DFT results

## wurtzite aluminum nitride (P63mc), Zn_Al–v_Al center, charge -1, spin 3/2, about Cs symmetry, nucleus: N with 2 Al at 1.83 to 1.84 Å and 1 Zn at 1.97 Å, with the most spin
DD-PBE0 on HSE06 geometries results
isotropic ¹⁴N hyperfine coupling a: 10.4 MHz
axial ¹⁴N hyperfine coupling b (A∥ = a + 2b): 11.9 MHz
quadrupole coupling eQVzz/h of ¹⁴N: 5.24 MHz
net spin on the atom (in its Voronoi cell): 0.794 electrons

## wurtzite gallium nitride (P63mc), Fe_Ga–Li_i center, charge 0, spin 2, about Cs symmetry, nucleus: N with 1 Li at 1.89 Å, 3 Ga at 1.93 to 1.97 Å and 1 Fe at 2.15 Å, 2.15 Å from the atom with the most spin, mean of 2 alike
r²SCAN on HSE06 geometries results
remark: in a test radical the isotropic part was over 25% off the all-electron value
isotropic ¹⁴N hyperfine coupling a: 4.62 MHz
axial ¹⁴N hyperfine coupling b (A∥ = a + 2b): 0.76 MHz

## hexagonal boron nitride, Si_B–Si_B center, at the measured lattice, charge +1, spin 1/2, about C1 symmetry, nucleus: N with 2 B at 1.43 to 1.44 Å and 1 Si at 1.70 Å, 1.7 Å from the atom with the most spin
DD-PBE0 on HSE06 geometries results
isotropic ¹⁴N hyperfine coupling a: 19.0 MHz
axial ¹⁴N hyperfine coupling b (A∥ = a + 2b): 3.16 MHz
quadrupole coupling eQVzz/h of ¹⁴N: -1.26 MHz
net spin on the atom (in its Voronoi cell): 0.058 electrons

## β-silicon nitride (P63/m), Hf_Si–P_Si center, charge 0, spin 1/2, about C1 symmetry, nucleus: N with 1 P at 1.57 Å, 1 Si at 1.72 Å and 1 Hf at 2.04 Å, 2.04 Å from the atom with the most spin
r²SCAN on HSE06 geometries results
remark: this charge is never the stable one; in a test radical the isotropic part was over 25% off the all-electron value
isotropic ¹⁴N hyperfine coupling a: 25.0 MHz
axial ¹⁴N hyperfine coupling b (A∥ = a + 2b): 0.75 MHz